Pd5AuBi (P4/mmm) | r2SCAN | mean Bader basin volume V_Bader of Pd 16.9 Å³ | mean Bader basin volume V_Bader of Au 17.6 Å³ | mean Bader basin volume V_Bader of Bi 21.3 Å³
LaMg2Pd9 (#123) | r2SCAN | mean Bader basin volume V_Bader of La 17.7 Å³ | mean Bader basin volume V_Bader of Mg 5.5 Å³ | mean Bader basin volume V_Bader of Pd 18.6 Å³
Ba3Cu2Ge4 (#12) | r2SCAN | mean Bader basin volume V_Bader of Ba 28.3 Å³ | mean Bader basin volume V_Bader of Cu 20.7 Å³ | mean Bader basin volume V_Bader of Ge 28.2 Å³
MnO3SSr2 (#129) | r2SCAN | mean Bader basin volume V_Bader of Sr 16.0 Å³ | mean Bader basin volume V_Bader of Mn 7.4 Å³ | mean Bader basin volume V_Bader of O 13.1 Å³ | mean Bader basin volume V_Bader of S 26.2 Å³